Calculated properties

According to HSE06, one N atom replacing one O atom in a-InGaZnO₄ cooled at a rate of 270 K ps⁻¹ (O site originally coordinated by Ga (1.88 Å), two In (2.08 and 2.36 Å) and Zn (2.28 Å)) (remark: a learned potential made the glass; not checked against measurements, and a related check on crystals missed; a single hole may be bound too weakly; one site in one model) has a trap depth Ec − Et (-1/0) of 1.14 eV and a trap level Et − Ev (-1/0) of 1.46 eV.